Simulation summary

| formula | symmetry | case | functional | remark | result |
|---|---|---|---|---|---|
| Pb4HgSTe4 | R-3m, #166 | - | HSE06 | - | theoretical bandgap energy 0.41 eV |
| YbPdLi4 | F-43m, #216 | - | HSE06 | doubtful | DOS within ~0.2 eV of E_F 0.384 states/eV per atom |
| MgZnSe2 | R-3m | - | SG4 | - | Hill-averaged shear modulus G_H 39.65 GPa; Hill-averaged Young's modulus 101.1 GPa; C11 129.0 GPa; C12 50.07 GPa; C13 45.15 GPa |
| ZrVNb2N4 | Pmm2 | on the lattice of ZrTaNb2N4 | HSEsol+SOC | - | theoretical bandgap energy 0.00 eV |
| RbLiBr2 | Immm, #71 | +1.5% axial strain in the [100] direction | r²SCAN+SOC | - | strain energy 0.509 meV per atom; uniaxial tensile stress (negative in compression) 0.344 GPa |
| ZrGa2Ge | P4/mmm, #123 | - | PET-MAD-S 1.6 (machine-learned potential) | doubtful: it relaxed to a cell whose proportions differ from the given one's by over 8% | C44 11.24 GPa; Poisson's ratio from the Hill-averaged bulk and shear moduli 0.378; longitudinal wave speed c_L in a polycrystal 4.112 km/s; transverse wave speed c_T in a polycrystalline solid 1.822 km/s; θ_D^el 235.7 K |
| Mn2BiS | C2/m | - | PBEsol+DMFT | - | highest long-lived on-site d-electron moment in the paramagnetic (PM) phase 4.052 μB; maximum equal-time d-shell moment 4.125 μB |
| Hf2AgCu | P4mm | - | r2SCAN | - | volume 18.0 Å^3/atom |